InSc2Hf (space group P4/mmm, #123) by DFT (r2SCAN) -> phonon-limited basal-plane resistivity at room temperature 34.65 μΩ·cm, c-axis ρe-ph at room temperature 79.74 μΩ·cm, electron-phonon coupling constant λ 0.497, electron MFP at room temperature 3.638 nm
Ti4TaMo3Al2 (space group P4mm) by DFT (r2SCAN) -> phonon-limited basal-plane resistivity at room temperature 29.72 μΩ·cm, c-axis ρe-ph at room temperature 277.5 μΩ·cm, electron-phonon coupling constant λ 0.684, electron MFP at room temperature 3.208 nm
LaCuAlSi2 (space group I4mm) by DFT (r2SCAN) -> phonon-limited basal-plane resistivity at room temperature 14.80 μΩ·cm, c-axis ρe-ph at room temperature 49.09 μΩ·cm, electron-phonon coupling constant λ 0.426, electron MFP at room temperature 10.08 nm
AuAg2Sn (space group I-4m2, #119) by DFT (r2SCAN) -> phonon-limited basal-plane resistivity at room temperature 10.59 μΩ·cm, c-axis ρe-ph at room temperature 14.65 μΩ·cm, electron-phonon coupling constant λ 0.353, electron MFP at room temperature 13.41 nm